{"compound": "Sc2Te3", "space_group": "R-3c", "method": "B1WC", "calculated VBM–CBM gap [eV]": 1.17}
{"compound": "Zr8In2C3N3", "space_group": "P-3m1", "system": "neutral Zr antisite on the In site (Zr_In), 48-atom cell", "method": "r2SCAN meta-GGA", "mean outward relaxation of the nearest neighbours around the defect [Å]": 0.006, "maximum atomic displacement in the host lattice [Å]": 0.050}